DFT results

With DFT-LDA, we obtain for bismuth on the tellurium site (Bi(Te)) (site 4 of 8) in Cd5Mg3Te8 [Pm] (1 in 16) (remark: doubtful) a total spin moment ms of the cell of 0.338 μ_B and a maximum atom-resolved spin moment of 0.120 μ_B.

Calculations on Zn substituting for Au in AuCuF6 [R-3] (1 in 4) with DFT (PBEsol) (remark: doubtful: two programs disagree under PBEsol) yield a total spin moment ms of the cell of 3 μ_B and a maximum atom-resolved spin moment of 0.634 μ_B.

With WC, we obtain for zinc on the gold site (Zn(Au)) in AuLaO3 [P21/m] (1 in 6) a total spin moment ms of the cell of 1 μ_B and a maximum atom-resolved spin moment of 0.230 μ_B.

Calculations on Cr substituting for Al in NiAl2O4 [I41/amd] (1 in 8) with hybrid DFT (HSE06) yield a total spin moment ms of the cell of 11 μ_B and a maximum atom-resolved spin moment of 2.641 μ_B.

With r2SCAN+D3(BJ)-ATM, we obtain for Ti substituting for V in scheelite-type LuVO4 [I41/a] (1 in 4) a total spin moment ms of the cell of 1 μ_B and a maximum atom-resolved spin moment of 0.159 μ_B.

With DFT (PBEsol), we obtain for chromium on the vanadium site (Cr(V)) in F5Li3OV [P1] (1 in 4) a total spin moment ms of the cell of 5 μ_B and a maximum atom-resolved spin moment of 1.681 μ_B.

Calculations on Zn substituting for In (site 1 of 2) in In2Al5As7 [R3m] (1 in 6) with DFT-LDA (remark: doubtful) yield a total spin moment ms of the cell of 0.000 μ_B and a maximum atom-resolved spin moment of 0.000 μ_B.

Calculations on calcium on the barium site (Ca(Ba)) (site 2 of 2) in Ba3Fe2O9Zr [P-3m1] (1 in 9) with r2SCANh yield a total spin moment ms of the cell of 24 μ_B.